Calculated properties

formula & space group & theory & shortest interatomic distance involving Si [angstrom] \\
\hline
monoclinic ordered Si$_{0.5}$Ge$_{0.5}$ & #8 & DFT-PBEsol & 2.353 \\